compound	symmetry	method	remark	result
Ta<sub>6</sub>MnFeIr<sub>8</sub>	#71	r²SCAN	-	average distance from Fe to its 12 nearest neighbors 2.763 Å
Mn<sub>2</sub>Fe<sub>2</sub>Pt<sub>4</sub>Ni<sub>5</sub>	#8	r²SCAN	-	average distance from Fe to its 12 nearest neighbors 2.628 Å; average distance from Mn to its 12 nearest neighbors 2.644 Å
VFeCo4B8	C2/m	r²SCAN	-	average distance from Fe to its 12 nearest neighbors 2.299 Å; average distance from V to its 12 nearest neighbors 2.294 Å
V<sub>4</sub>Fe<sub>3</sub>CoPt<sub>2</sub>Ni<sub>6</sub>	#5	PBEsol	-	average distance from Fe to its 12 nearest neighbors 2.533 Å; average distance from Co to its 12 nearest neighbors 2.528 Å
Pt<sub>2</sub>Fe<sub>3</sub>Si<sub>2</sub>	#12	r²SCAN	-	average distance from Fe to its 12 nearest neighbors 2.659 Å
CrFeCo<sub>4</sub>	#2	PBEsol	doubtful	average distance from Fe to its 12 nearest neighbors 2.433 Å